Task: estimate the PBEsol on r²SCAN+rVV10 geometries result for a polar o-phase (Pca21) HfO2 (001) film with 8 layers of metal ions and vacuum on both sides (polar c axis, 2 O replaced by 2 F apiece on each surface per 26 Å² cell, faces labeled by the as-cut polarization) (remark: not checked against measurements).
Answer: energy of the crystal that it was cut from relative to the bulk monoclinic (P21/c) phase 60.0 meV per cation

Task: estimate the one-shot HSE06 on r²SCAN+rVV10 orbitals and geometries result for a polar o-phase (Pca21) Hf0.5Zr0.5O2 (011) film with 8 layers of metal ions and vacuum on both sides (bulk P ∥ c, alternating Hf/Zr planes, unpassivated, faces labeled by P as cut) (remark: not checked against measurements).
Answer: energy of the crystal that it was cut from relative to the bulk monoclinic (P21/c) phase 66.1 meV per cation

Q: What does r²SCAN on r²SCAN+rVV10 geometries give for a free-standing (101) film of 3 cation layers cut from tetragonal (P42/nmc) ZrO2 (indexed on a 3.6 × 3.6 × 5.2 Å cell, in-plane lattice relaxed, with areas as cut, bare) (remark: not checked against measurements)?
A: The energy of the crystal that it was cut from relative to the bulk monoclinic (P21/c) phase is 79.8 meV per cation.